hexagonal BN, Mg-on-B substitution, at the measured lattice, charge 0, spin 1/2, about C1 symmetry, nucleus: N with 3 B at 1.44 to 1.45 Å, 2.4 Å from the atom with the most spin, mean of 2 alike by PBEsol on HSE06 geometries (remark: the sign means little, as η is near 1) -> ¹⁴N nuclear quadrupole coupling constant -0.20 MHz
wurtzite AlN in P63mc, Ge on Al's site next to Ge on Al's site, charge -1, spin 1/2, about Cs symmetry, nucleus: N with 3 Al at 1.81 to 1.93 Å and 1 Ge at 1.88 Å, 1.88 Å from the atom with the most spin by r²SCAN on HSE06 geometries (remark: this charge is never the stable one) -> ¹⁴N nuclear quadrupole coupling constant -2.17 MHz, N↑ − N↓ in the atom's Voronoi cell 0.120 electrons
monoclinic ZrO2, N–Y complex (N(O)–Y(Zr)), charge -1, spin 1/2, on the O site with 4 Zr at a mean 2.21 Å, about C1 symmetry, nucleus: N with 3 Zr at 2.17 to 2.25 Å and 1 Y at 2.46 Å, part of the defect and with the most spin by r²SCAN on HSE06 geometries (remark: this charge is never the stable one) -> ¹⁴N nuclear quadrupole coupling constant 5.87 MHz, N↑ − N↓ in the atom's Voronoi cell 0.798 electrons
hafnon (HfSiO4), N–N complex (N(O)–N(O)), charge +1, spin 1/2, about C1 symmetry, nucleus: N with 1 N at 1.37 Å, 1 Si at 1.76 Å and 2 Hf at 2.25 to 2.39 Å, part of the defect, 1.37 Å from the atom with the most spin by r²SCAN on HSE06 geometries (remark: a lower, rearranged state exists) -> ¹⁴N nuclear quadrupole coupling constant 4.44 MHz, N↑ − N↓ in the atom's Voronoi cell 0.228 electrons
α-GaN, Li–Li complex (Li(Ga)–Li(i)), charge +1, spin 1, about Cs symmetry, nucleus: N with 4 Ga at 1.93 to 1.95 Å, 2.98 Å from the atom with the most spin, mean of 2 alike by r²SCAN on HSE06 geometries -> ¹⁴N nuclear quadrupole coupling constant 0.40 MHz, N↑ − N↓ in the atom's Voronoi cell 0.062 electrons